| Formula | Space group | Method | Remark | Result |
|---|---|---|---|---|
| orthorhombic CaIrGe₂ | Cmcm | DFT (r2SCAN) | - | optical reflectivity R at 450 nm 41 %; optical reflectivity R at 550 nm 45 %; optical reflectivity R at 633 nm 44 %; optical reflectivity R at 650 nm 44 % |
| hexagonal HoHg₂ | P6/mmm | DFT (r2SCAN) | - | holmium 5d density of states at the Fermi energy per eV per holmium atom 1.01; mercury 5d density of states at the Fermi energy per eV per mercury atom 0.025 |
| rhombohedral Bi₂NiGaO₆ | R3 | r²SCAN+U | - | m_e* in the ab plane 4.2 m₀; m_e* along c 3.8 m₀ |
| triclinic C₁₀H₁₄CdN₄O₄ | P-1 | r²SCAN+rVV10 | - | C24 -0.3 GPa; C25 2.0 GPa; C26 4.7 GPa; C34 3.1 GPa; C35 -2.0 GPa; C36 -1.7 GPa |
| Cs2Cu3ZrF12 | R-3m | r²SCAN+U | - | calculated energy band gap 3.0 eV |
| cubic La₂CoFeO₆ | Fm-3m | r²SCAN+U | - | m_e* 1.40 m₀ |
| tetragonal Y₄SbTe₇ | P-4m2 | r²SCAN+rVV10 | - | calculated energy band gap 0.0 eV |
| tetragonal La₂Rh₃PtAs₄ | P-4m2 | DFT (r2SCAN) | - | ΔE_f -1.1 eV atom⁻¹ |
| triclinic ferrous dithionate | P-1 | r²SCAN+U | - | magnetization M 0.0 Bohr magnetons per atom |
| monoclinic NaZnCl₃ | C2/c | r²SCAN+rVV10 | - | m_e* 0.47 m₀ |
| C18H22N8O2S2 | P-1 | r²SCAN+rVV10 shifted to the HSE06 gap | - | optical absorption edge at 1 μm⁻¹ (direct transitions only) 4.29 eV; calculated offset of the absorption onset above the band gap 0.10 eV; optical absorption edge at 10 μm⁻¹ (direct transitions only) 4.30 eV; linear absorption coefficient (direct transitions, 589 nm) 0.00 per μm; ideal solar cell efficiency for a 0.5 μm thick absorber with direct absorption only 0.0 % |
| hexagonal Ba₂Au₂BiSb | P-6m2 | r²SCAN+rVV10 | - | minimum gold–bismuth bond distance d_min 2.80 Å; minimum gold–antimony bond distance d_min 2.80 Å; minimum barium–gold bond distance d_min 3.61 Å |
| tetragonal SrNiAuGa₂ | P4/nmm | DFT (r2SCAN) | metallic, and in good metals electrons carry most of the heat | B/G ratio 3.38; longitudinal wave speed c_L 3.69 km/s; S-wave velocity V_S 1.70 km/s; average sound velocity 1.91 km/s; characteristic Debye temperature Θ 211 K; minimal lattice thermal conductivity (k_min) 0.54 W/m·K |
| tetragonal Cs₃NiCl₇ | P4/mbm | r²SCAN+U+rVV10 | - | volume 30 Å³ per atom |
| orthorhombic Pd₃Ag₃Au₂ | Immm | DFT (r2SCAN) | - | minimum palladium–silver bond distance d_min 2.80 Å; minimum palladium–gold bond distance d_min 2.83 Å |
| orthorhombic MgRhIr₂ | Imma | DFT (r2SCAN) | - | bare intraband plasma frequency ħω_p 6.56 eV; minimum unscreened ħω_p over polarizations 5.77 eV; negative of the ratio of the real to the imaginary part of the permittivity at 633 nm 0.85; solar energy absorption of an opaque layer 24 %; daylight transmittance of a 10 nm film 17 %; energy width ΔE of the hyperbolic window 0.00 eV |